First-principles data

An O atom (bonded to 4 In; 3.16 Å from the defect) at interstitial H (charge -1; as H on metal; nearest metals In at 1.7 Å, In at 3.1 Å, In at 3.1 Å, In at 3.2 Å and In at 3.5 Å) in amorphous In₂O₃ was studied in HSE06 on r2SCAN geometries (remark: such values missed their lab check; a learned potential made the glass; usually not the lowest form at this charge; includes a lasting rearrangement of the glass), where its ¹⁷O quadrupolar coupling constant C_Q equals -2.37 MHz.

an intermediate of the gas-phase ligand exchange Ru(acac)2(CO)2 + BH3 → RuH(acac)(CO)2 + BH2OC(CH3)(CHC(CH3)(O)) (singlet, with both the old and the new bonds; acac: acetylacetonate) was studied in PBE0-D3(BJ)//ωB97X-D3(BJ) (remark: not checked against measurements), where its H − H(separated reactants) at 298 K equals -110.1 kJ/mol.

Within RPBE//r2SCAN+rVV10, a neutral S atom on Si's site in clean Si(001)-2×1, strained by +1.5% in its plane (2.44 nm² cell) (remark: r2SCAN+rVV10 missed its lab check; its electronic state is in doubt; may include the trapping of the dopant's carrier; the reference's carrier lies at the surface, so it depends on that one's depth) is found to have an energy of the atom in the outermost layer relative to the ninth layer of -2.83 eV, a ΔE(9→3) under a dimer row, negative when favorable of -1.09 eV, an energy change on moving the atom from the ninth to the fourth layer, between dimer rows of -0.26 eV and a sixth-layer segregation energy, referenced to the ninth layer, negative if favourable of -0.18 eV.

Within transition-state theory on r2SCAN+rVV10, a single In atom adsorbed on Re(0001) (remark: this method missed its lab check on barriers; only a scale, as the barrier is under 3 kT) is found to have a rate constant k_hop(250 °C) per path, easiest direction of 1.2e+11 s⁻¹ and a rate constant k_hop(400 °C) per path, easiest direction of 2.1e+11 s⁻¹.